Simulation summary

Q: What does r²SCAN+U+rVV10 give for K2Co(C2O4)2·6H2O (P21/c)?
A: The net magnetization is 0.11 T.

Q: What does HSE06 give for NpPO4 (P21/c)?
A: The computed energy band gap is 3.93 eV.

Task: estimate the HSE06 result for NpZrN2Te (P21/m).
Answer: computed energy band gap 1.52 eV

Q: What does r²SCAN give for La4InGa2 (R-3m)?
A: The ε′(633 nm) is -1.4 and the imaginary part of the relative permittivity at 633 nm is 20.